DFT results

Task: estimate the a photodiode's simulation (drift-diffusion, with HSE06's gap and AMSET on r2SCAN's bands) result for monoclinic silicon monoarsenide.
Answer: bandwidth (BW) as a photodiode 31.36 GHz, efficiency-bandwidth product 14.15 GHz and QE (λ = 580 nm) 45 %

Task: estimate the GGA-PBEsol result for Cu3HSi (Pm-3m, cubic).
Answer: formation energy from the elements 0.09 eV per atom

Q: What does r2SCAN's bands fitted to HSE06's (with spin-orbit coupling) give for PtN2 (Pa-3) (temperature: 600, bands: hse06, doping: 21)?
A: The band gap (+) or band overlap (−) of the band structure used, in HSE06 with SOC is 2.64 eV.

Q: What does r2SCAN, from the optical spectrum give for copper disulphide (CuS2) (Pnnm, orthorhombic)?
A: The conduction-electron plasma energy is 4.96 eV.

Task: estimate the PBEsol with the coupling to phonons result for C3SiTi4 (P63/mmc, hexagonal).
Answer: linear specific heat coefficient 10.23 mJ/(mol K²)

Task: estimate the GGA-PBEsol result for AlBe2Ir (Fm-3m, cubic).
Answer: G 42 GPa and modulus of elasticity in tension 118 GPa

Q: What does r2SCAN+rVV10 give for CsPbSb (P3m1, trigonal)?
A: The calculated VBM–CBM gap is 0.54 eV.

Task: estimate the r2SCAN+rVV10 result for the (201) facet of scandium pyrosilicate (Sc2Si2O7) (P43212, tetragonal) (remark: perhaps lowered by a distortion).
Answer: surface energy per unit area 1.65 J/m²

Q: What does r2SCAN meta-GGA give for AsHf4Si3Te4 (P-42m, tetragonal)?
A: The calculated VBM–CBM gap is 0.00 eV.

Task: estimate the HSE06 with spin-orbit coupling result for GaIn7Se8 (R3m, rhombohedral) (donors: 5, acceptors: 5, bias: 0.3).
Answer: calculated E_g^dir − E_g 0.00 eV and electron density-of-states effective mass on the n side 0.16 m_0

Task: estimate the Boltzmann equation in r2SCAN result for GeSi (R-3m, rhombohedral).
Answer: relative coherence contribution to the lattice thermal conductivity at room temperature (BTE, r2SCAN) 0.12 %, anisotropy factor κ_lat(max)/κ_lat(min) at room temperature from the BTE with the r2SCAN meta-GGA 1.12, κ_lat along the lowest-conductivity axis (T = 300 K, BTE, r²SCAN) 81.32 W/m·K, average phonon broadening relative to mode frequency at room temperature from the BTE with the r2SCAN functional 0.33 % and Tr(κ_L)/3 (r2SCAN, T = 300 K) 88.1 W/m·K

Task: estimate the r2SCAN meta-GGA result for N2Y3 (Pnma, orthorhombic).
Answer: second-largest principal plasma energy ħω_p as a fraction of the largest 0.60, solar-weighted absorptance of a planar surface 59 %, daylight transmittance at a film thickness of 10 nm 53 %, plasmonic figure of merit −ε′/ε″ at 532 nm 0.00, reflectivity at 532 nm 31 % and ΔR between polarizations at 532 nm 14 points

Task: estimate the anisotropic Eliashberg theory in r2SCAN result for CuNb2BSe2 (P3m1) (spin-orbit: if heavy).
Answer: anisotropic Eliashberg T_c (r2SCAN, with any spin-orbit correction) 0.0 K

Task: estimate the r2SCAN meta-GGA result for the (100) facet of BiFe2GdO6 (Pmc21, orthorhombic).
Answer: E_vac − E_VBM 4.92 eV

Task: estimate the r2SCAN meta-GGA result for Mg6Pt3Sn (P4/mmm, tetragonal).
Answer: ρ_calc 7.88 g cm⁻³, energy relative to competing phases 100 meV atom⁻¹, atomization energy per atom 3.65 eV per atom and DOS at E_F 0.31 per eV per atom

Task: estimate the Ziman's formula (on r2SCAN's electron-phonon coupling, with PBEsol's spin-orbit correction) result for Os5ScZr4 (P4/m, tetragonal).
Answer: (1/ρ)(dρ/dT) of the phonon-limited resistivity at room temperature in r2SCAN with any SOC correction 0.366 % per K

Task: estimate the r2SCAN meta-GGA result for BeF5Na3 (I4/mcm, tetragonal).
Answer: formation energy from the elements -3.16 eV per atom

Q: What does r2SCAN meta-GGA give for Mg3In2B2 (R-3m) (spin-orbit: if heavy)?
A: The r2SCAN square-wire resistivity ρ (w = 8 nm, T = 300 K, any SOC correction included) is 16.6 uOhm cm.

Task: estimate the Meep, on r2SCAN result for GaPtTa (Cmcm, orthorhombic).
Answer: ER of the wire-grid polarizer (WGP) at 365 nm 31.8 dB and transmittance of the wire-grid polariser at a wavelength of 365 nm 65 %

Task: estimate the PBE0 result for Er2O12TaTlW2 (C2/c, monoclinic).
Answer: ρ_calc 5.82 g cm⁻³

Task: estimate the the Boltzmann equation for a metal (on r2SCAN's electron-phonon coupling, with PBEsol's spin-orbit correction) result for TiW7 (P4/mmm, tetragonal).
Answer: r2SCAN electron mean free path at room temperature, including any spin-orbit correction 24.2 nm, phonon contribution to the electrical resistivity at room temperature at the r2SCAN level, with any spin-orbit coupling (SOC) correction included 5.80 uOhm cm, r2SCAN square-wire resistivity ρ (w = 8 nm, T = 300 K, any SOC correction included) 21.6 uOhm cm, τ_Drude (300 K, r2SCAN, SOC-corrected where applicable) 25.9 fs, ρ_max/ρ_min over directions (r2SCAN, SOC-corrected where applicable) 1.06 and electrical resistivity due to phonon scattering at room temperature in the direction of highest conductivity (r²SCAN plus any spin-orbit coupling correction) 5.58 uOhm cm

Q: What does r2SCAN+D4 give for AgSiTe3 (P-31m, trigonal)?
A: The ρ_calc is 6.28 g cm⁻³ and the DOS at E_F is 0.593 per eV per atom.

Task: estimate the r2SCAN meta-GGA result for the (100) facet of As2Be3Se2Si (P-4m2, tetragonal) (remark: may be polar).
Answer: surface energy per unit area 0.85 J/m²

Q: What does r2SCANh give for S24Sb9Sc7 (P1, triclinic)?
A: The formation energy from the elements is -1.09 eV per atom.

Task: estimate the r2SCAN+D4 result for CdCl4O2Tm2 (P-3m1, trigonal) (remark: 4f levels left out).
Answer: calculated VBM–CBM gap 4.76 eV

Task: estimate the r2SCAN meta-GGA result for the (112) facet of AgK2LiSeTe (P4/nmm, tetragonal).
Answer: surface energy per unit area 0.32 J/m²

Task: estimate the perturbation theory (r2SCAN) result for galena (lead monosulfide) (temperature: 300, bands: hse06, carriers: holes, doping: 19).
Answer: high-frequency dielectric constant used as input to AMSET 14.4

Task: estimate the r2SCAN meta-GGA result for H9Li4Ta (R3, rhombohedral).
Answer: calculated VBM–CBM gap 3.79 eV

Task: estimate the r2SCAN meta-GGA result for the (011) facet of Ba2O5W (Cmc21, orthorhombic).
Answer: surface energy per unit area 0.49 J/m²

Task: estimate the r2SCAN meta-GGA result for BaSnS3 (Pnma).
Answer: formation energy from the elements -1.33 eV per atom

Task: estimate the r2SCAN meta-GGA result for the (130) facet of C10Ca3Y2 (Immm, orthorhombic).
Answer: vacuum work function 2.83 eV

Q: What does r2SCAN+rVV10 give for the (201) surface of PbSn2GeTe4 (Cm)?
A: The surface energy per unit area is 0.39 J/m².